First-principles data

r²SCAN+rVV10 predicts that a T-phase (P42/nmc) ZrO$_2$ (101) film with 6 layers of metal ions and vacuum on both sides (H$_2$O adsorbed on both surfaces at 2 per 45 Å² each, indexed to lattice parameters 3.6, 3.6 and 5.2 Å) (remark: not checked against measurements) has a longitudinal surface stress along the 7.19 Å edge of the surface cell (negative if compressive) of 2.92 N/m, a surface stress σ$_s$ perpendicular to the 7.19 Å cell vector (negative if compressive) of 3.48 N/m and a shear surface stress along the 7.19 Å cell edge (absolute value) of 0.01 N/m.